Computed values

1. Ga5InAs3Sb3 in P3m1: r2SCAN meta-GGA volume 26.8 Å³/atom